Simulation summary

HISS gives HgSnBi2 in P4/mmm (remark: doubtful: it includes the strain energy of another functional's geometry) a relative energy E_rel (reference: Fm-3m ordering) of -19.99 meV per atom.
LDA predicts that Sr6AlGaO2 in P4/mmm (P4/mmm order with 67% unlike pairs) (remark: doubtful: it includes the strain energy of another functional's geometry) has a relative energy E_rel (reference: Fm-3m ordering) of -0.300 meV per atom.
MACE-MPA-0 (machine-learned potential) gives Sr2FeMoO6 in P4/mmm, No. 123 (P4/mmm-ordered, unlike-pair fraction 33%) a relative energy E_rel (reference: Fm-3m ordering) of 25.64 meV per atom.
LDA (VWN) gives Pb2AlTaO6 in P4/mmm, No. 123 (P4/mmm-ordered, unlike-pair fraction 33%) (remark: doubtful: it includes the strain energy of another functional's geometry) a relative energy E_rel (reference: Fm-3m ordering) of 11.27 meV per atom.
r2SCAN predicts that Sr2AgBi in Pm-3m (remark: doubtful) has a relative energy E_rel (reference: Fm-3m ordering) of 85.91 meV per atom.
SevenNet-l3i5 (machine-learned potential) gives Hf2Zr6ON in P4/mmm, No. 123 (P4/mmm-ordered, unlike-pair fraction 67%) a relative energy E_rel (reference: Fm-3m ordering) of -5.774 meV per atom.
SevenNet-0 (machine-learned potential) predicts that CrAlF6 in P4/mmm, No. 123 (P4/mmm-ordered, unlike-pair fraction 33%) has a relative energy E_rel (reference: Fm-3m ordering) of 23.27 meV per atom.
RPA@r²SCAN predicts that Ti2MoRh in P4/mmm, No. 123 (P4/mmm-ordered, unlike-pair fraction 33%) has a relative energy E_rel (reference: Fm-3m ordering) of -3.611 meV per atom.
LDA gives Sr2HgSn in P4/mmm (P4/mmm order with 33% unlike pairs) (remark: doubtful: it includes the strain energy of another functional's geometry) a relative energy E_rel (reference: Fm-3m ordering) of 78.67 meV per atom.
RPA@r²SCAN gives TiMoCo6 in P4/mmm, No. 123 (P4/mmm-ordered, unlike-pair fraction 67%) a relative energy E_rel (reference: Fm-3m ordering) of 4.811 meV per atom.